Calculated properties

Crystal	Method	Remark	0 K thermochemical limit for the reaction [eV]
dissociation of an isolated SnH$_2$(NH$_3$) molecule into SnH(NH$_3$) and H⁻ upon capture of a free electron	CCSD(T)//ωB97X-D3(BJ)	not checked against measurements	2.04
gas-phase dissociative electron attachment e⁻ + Ru(allyl)(CO) → Ru(CO)⁻ + allyl	r²SCAN-D4//ωB97X-D3(BJ)	not checked against measurements	1.58